| Crystal | Symmetry | Functional | E_f [eV per atom] |
|---|---|---|---|
| rhombohedral Mg₂ScNbO₆ | R3 | DFT (r2SCAN) | -3.20 |
| rhombohedral CaCdO₂ | R3̄m | RPA@r2SCAN | -2.27 |